Calculated properties

At the r2SCAN+rVV10 level, a top Co atom (originally bonded to 5 Cl) carrying 1 N2H4 on CoCl<sub>2</sub>(10-14) slab (1.49 nm² supercell) shows a net Bader charge on the Co atom of 1.22 e, a total Bader charge of the ligands of 0.15 e, a displacement of the Co atom away from the surface of 0.27 Å, a shortest surface bond of the Co atom of 2.38 Å and a remaining back-bond count of the Co atom to the surface of 5.